First-principles data

According to DFT (r2SCAN), tetragonal Sm5Ir2Tl (I4/mcm, tetragonal) (spin polarization neglected) has a shear modulus of 12.5 GPa and a Young's modulus of 35 GPa. According to strained cells' levels (r2SCAN, without spin-orbit coupling), orthorhombic MgHg2S3 (Imm2, orthorhombic) has a holes' deformation potential of 1.4 eV. According to r2SCAN+U, tetragonal GaMoO4 (I41md, tetragonal) has a largest atomic moment of 0.54 μB, a magnetisation of 0.00 T and a lead of parallel spins over the best other order of -9 meV per magnetic atom. According to linear response in r2SCAN, hexagonal ScAg5 (P-62m, hexagonal) has an electron-phonon coupling λ of 0.36. At the r2SCAN+rVV10 level, rhombohedral In6Se3S2 (R-3m, rhombohedral) shows a shear modulus of 18 GPa and a Young's modulus of 49 GPa. According to DFT (r2SCAN), tetragonal Ga4SnSb2Se (I-42m, tetragonal) has an energy of formation of -0.25 eV/atom. According to TASK, Mg3HgTe4 (P-43m) has a calculated excess of the least direct gap over the band gap in TASK of 0.03 eV. According to r2SCAN+rVV10, a (114)-oriented surface of tetragonal Li2HgBi (I4/mmm, tetragonal) has a surface energy of 0.61 J/m2.